S1 Se1 W1(10-18) in P-6m2 by r2SCAN+rVV10 (remark: may be polar) => surface formation energy 1.5 J/m²